CaMg5P4 (No. 164), (11-20) surface plane, 4.2 Å film by HSE12s → ionisation energy 4.87 eV
Fr2ThI6 (No. 164), (10-10) surface plane, 14.5 Å film by HISS → ionisation energy 6.59 eV